r2SCAN predicts that Fe<sub>2</sub>NiZn intermetallic in P4mm has a ΔE<sub>f</sub> of -0.06 eV per atom.
r²SCAN+U+rVV10 gives KTl<sub>2</sub>VCl<sub>6</sub> (potassium thallium vanadium chloride) in R-3 a computed smallest valence-to-conduction band separation at the same k-point of 1.49 eV and a computed energy gap including spin-orbit interaction of 1.39 eV.
r2SCAN gives Cr<sub>3</sub>Ni<sub>12</sub>Zn intermetallic in P4/mmm a Zn-site V<sub>zz</sub> of 0.33 ×10²¹ V/m², a (V<sub>xx</sub> − V<sub>yy</sub>)/V<sub>zz</sub> at the Zn site of 0.00, a magnitude of C<sub>Q</sub>(Zn) of 0.970 MHz and a highest ν<sub>NQR</sub>(Zn) of 0.291 MHz.
r2SCAN gives Ca<sub>3</sub>Mg<sub>4</sub>Cu<sub>2</sub> intermetallic in C2/m a density of states at the Fermi energy of 0.61 per eV per atom.
r2SCAN gives Sc<sub>5</sub>MgIn<sub>4</sub> intermetallic in Pmmm a bulk modulus B of 68 GPa.
r²SCAN+rVV10 predicts that MnTaS<sub>4</sub> (manganese tantalum sulfide) in P2/m has a bulk resistivity times mean free path along the axis where the product is largest of 122 ×10⁻¹⁶ Ω m² and a spin polarisation of the current of 52 %.
r2SCAN predicts that Ti2RuPt in Cmcm has a V/N of 15.1 Å3/atom.
r²SCAN+U gives Li5Fe5Ti2O12 in C2 a V/N of 9.4 Å3/atom.
r2SCAN predicts that Cs<sub>3</sub>Cd<sub>2</sub>F<sub>7</sub> (cesium cadmium fluoride) in I4/mmm has a single-crystal elastic constant C11 of 88.5 GPa, a single-crystal elastic constant C12 of 28.1 GPa, a single-crystal elastic constant C13 of 27.8 GPa, a single-crystal elastic constant C33 of 75.6 GPa, a single-crystal elastic constant C44 of 11.5 GPa and a single-crystal elastic constant C66 of 19.2 GPa.
r2SCAN predicts that Ba<sub>2</sub>Pt<sub>4</sub>Zn<sub>3</sub>Ge (barium platinum zinc germanide) in P-4m2 has a ħω_p (intraband, unscreened) of 4.21 eV, a minimum unscreened plasma energy over polarizations of 1.97 eV, a lowest plasmon energy of 11.77 eV, a −Re(ε)/Im(ε) at a wavelength of 633 nm of 0.47, a solar absorptivity of the opaque material of 40 % and a visible transmittance T<sub>vis</sub> at a film thickness of 10 nm of 34 %.
r2SCAN predicts that Y<sub>5</sub>Co<sub>2</sub>Au<sub>2</sub> intermetallic in P-1 has a ΔE<sub>f</sub> of -0.42 eV per atom.
r²SCAN+rVV10 predicts that Rb<sub>2</sub>PaU<sub>2</sub>S<sub>6</sub> (rubidium protactinium uranium sulfide) in C2/m has a ΔE<sub>f</sub> of -1.80 eV per atom.